compound, symmetry, case, functional, theoretical band gap Eg [eV]
Sc3Rh4Cu, R-3m, -, r²SCAN, 0.0
Ca2 Ge1 In2 Sr1(010), Cmcm, 5.8 Å film, PBEsol, 0.0
Br6 Hg2 Na1 Rb1(11-20), R-3, 10.7 Å film, HSE06, 3.8
TiTaCo2, P4/mmm, "(110) surface, 8.0 Å film", MS0, 0.0
Cd1 Mg2 Se2 Te1(100), Cmc21, 19.6 Å film, HSE06, 3.0
Co1 Sc2 Si2, C2/m, -, LDA, 0.0
Sr2HgAsSb, Cmc21, "(100) surface, 9.2 Å film", r²SCAN, 1.5
As2 Ga3 In1 N2(11-20), P3m1, 5.4 Å film, r²SCAN, 0.9
Pt1 Sr1 Zn1(10-10), P-62m, 12.5 Å film, LDA, 0.0
MgFe4Sn6, I-42m, "(001) surface, 9.5 Å film", PBEsol+DMFT, 0.0
Co2Ga2Ge, P-3m1, -, r²SCAN, 0.0
Al3 Ir2 La1(110), Cmcm, 6.2 Å film, HSE06, 0.0
CsLiCd3O4, Cm, "(010) surface, 3.7 Å film", HSE06, 2.5
Ca4 Cl1 P1 S2, I4/mmm, -, HSE06, 2.4
Co3 Ga4 Ni1 Pt4, P-1, -, HSE06, 0.0
B1 Ga1 Mn1, Cmmm, -, HSE06, 0.0